DFT results

DFT-PBEsol predicts that orthorhombic lutetium chromite (external pressure of 3 GPa) (remark: not the ground state) has a volume of 10.3 Å³ per atom. MACE-MPA-0+D3(BJ) (machine-learned potential) predicts that In3Ga5TeSe7 (space group Cm) has a bulk modulus B of 33 GPa. Measurements on Ni (Fm-3m) find a saturation moment per atom of 0.604 μB (extrapolated to 0 K). DFT-r2SCAN gives γ-nickel (ferromagnetic) a net spin moment of 0.73 μ_B/atom. SevenNet-l3i5 (machine-learned potential) predicts that zinc tin trioxide (space group R32) has a lowest ω_opt(Γ) (< 0 if imaginary) of 80.25 cm^-1. CHGNet 0.3.0 (machine-learned potential) predicts that CoHg5O6 (space group P3m1) (remark: doubtful: it relaxed to a cell whose proportions differ from the given one's by over 8%; without LO-TO splitting) has a highest phonon wavenumber at q = 0 (without LO–TO splitting) of 415 cm^-1. DFT-PBE gives Fe2MnNi6Pt3 (space group Pmm2) a net spin moment of 1.21 μ_B/atom. DFT-PBEsol predicts that InScAl2Sb4 (space group Pmm2) has a CBM effective mass of 0.58 m_0. optB88-vdW predicts that F2H2LiLu (space group R3m) has a calculated band gap of 3.81 eV. DFT-PBEsol gives CaTaTe3 (space group P63/mmc) a density of states N(E) averaged over approximately EF ± 0.2 eV of 0.503 states/eV per atom. DFT-PBE gives Cu3O12Ti4Y (space group Im-3) (+0.8% strain applied along the [111] axis) an a-axis length of 7.480 Å, a ρ of 5.262 g/cc, a mean nearest-neighbour distance of 2.012 Å, a shortest Cu–neighbor distance in the first coordination shell of 2.012 Å, a longest Cu–X distance (X = first-shell neighbor) of 2.029 Å and a mean lateral strain ε_lat of -0.244 %. PBEsol+D3(BJ)+SOC predicts that ordered CuIn0.5Ga0.5S2 (space group I-4) (-1.5% equibiaxial strain in (001)) (remark: doubtful: the gap is so narrow that the bands may be inverted) has a direction-averaged hole mass mh (harmonic mean) of 0.196 m_0. DFT-PBEsol predicts that Cd2MnTe3 (space group Cm) (+2% uniaxial strain along [010]) has a net spin moment of 0.00 μ_B/atom. DFT-PBE predicts that ordered MnP0.5As0.5 (space group Pmn2_1) (-3% equibiaxial strain in (001)) (remark: doubtful: the average over energy may be far from the value at the Fermi level itself, and can even change the other way) has a density of states N(E) averaged over approximately EF ± 0.2 eV of 0.501 states/eV per atom. revTPSS predicts that Co8NbTa2Ti (space group P3m1) has a density of states N(E) averaged over approximately EF ± 0.4 eV of 1.361 states/eV per atom, a spin polarization near the Fermi level of -11.58 % and a max. atomic spin moment ms of 0.913 μB. DFT-PBE predicts that NbTiSiGe (space group Pmmm) (on the lattice of ZrTiSiGe) (remark: doubtful) has an average band velocity magnitude at EF of 4.210 10⁵ m/s. EAM (force field) gives B2 MgAu (space group Pm-3m) (+1.5% biaxial strain in the (111) plane) an E(ε) − E(0) of 5.365 meV/atom and a ⟨σ∥⟩ (tension positive) of 2.921 GPa. r2SCAN+rVV10 predicts that NbTiS4 (space group P-6m2) has a density of states N(E) averaged over approximately EF ± 0.2 eV of 0.481 states/eV per atom. DFT (LDA) gives Pd3PtSi8Ti4 (space group Pm) (remark: doubtful: it includes the strain energy of another functional's geometry) an E_f of -0.59 eV/atom. DFT-PBEsol predicts that ordered In0.5Ga0.5P0.5As0.5 (space group I2_12_12_1) (-0.5% strain applied along the [010] axis) has a CBM effective mass of 0.03 m_0. GFN1-xTB (tight binding) gives a sheet of platinum(IV) selenide (remark: without LO-TO splitting) a highest phonon wavenumber at q = 0 (without LO–TO splitting) of 218 cm^-1. PET-OMat-S (machine-learned potential) predicts that Bi2Ga2InP (space group P3m1) has an E_f of 0.03 eV/atom. MACE-MPA-0+D3(BJ) (machine-learned potential) predicts that ordered SrZr0.5Hf0.5O3 (space group P4/mcc) has a volume of 13.9 Å³ per atom. PET-OMat-S (machine-learned potential) predicts that ordered In0.5Ga0.5Te (space group I222) (+1% equibiaxial strain in (100)) has a volume of 31.7 Å³ per atom. PET-OMat-S (machine-learned potential) gives CuPt-ordered InP0.5As0.5 (space group R3m) (external pressure of 1 GPa) a volume of 27.5 Å³ per atom.